Computed values

Formula & Space group & Case & Method & Remark & Result \\
\hline
orthorhombic TiTaGe$_2$ & Pmm2 & - & PBEsol+SOC & - & DOS near E$_F$ (about ±0.2 eV) 0.461 states/eV per atom; average electron speed at the Fermi level 5.863 10⁵ m/s \\
MnCoSn2O6 & R3 & -3% biaxial strain in the (0001) plane & DFT-PBE & not the ground state & DOS near E$_F$ (about ±0.2 eV) 0.283 states/eV per atom; spin polarisation in the vicinity of the Fermi level 15.34 %; maximum spin magnetic moment on a single atom 4.373 Bohr magnetons; strain energy 20.89 meV atom⁻¹; average in-plane stress (tensile positive) -9.116 GPa \\
HfTiSiGe & Pmm2 & - & PW91 & - & DOS near E$_F$ (about ±0.2 eV) 0.510 states/eV per atom \\
tetragonal Ge$_3$C & P$\bar{4}$m2 & - & DFT-PBE & doubtful & DOS near E$_F$ (about ±0.2 eV) 0.106 states/eV per atom \\